| compound | symmetry | system | method | remark | result |
|---|---|---|---|---|---|
| monoclinic zirconia | P2$_1$/c | point defect Mn$_{Zr}$, charge -2, spin 5/2, about C1 symmetry, nucleus: Mn with 7 O at 2.09 to 2.45 Å, part of the defect and with the most spin | DFT-HSE06 | not checked against measurements | quadrupole coupling eQVzz/h of ⁵⁵Mn 17.4 MHz; field-gradient asymmetry η 0.09 |
| GaN (gallium nitride) | - | Mn$_{Ga}$-P$_{N}$, charge +2, spin 1, about C3v symmetry, nucleus: Mn with 3 N at 1.80 Å and 1 P at 2.16 Å, part of the defect and with the most spin | PBEsol on HSE06 geometries | not checked against measurements | quadrupole coupling eQVzz/h of ⁵⁵Mn 8.76 MHz |